First-principles data

NiGdB₄ [Cmmm] by DFT-r2SCAN -> volume 9.8 Å³ per atom
InIrMn₂ [P4/mmm] by DFT-r2SCAN -> volume 16.4 Å³ per atom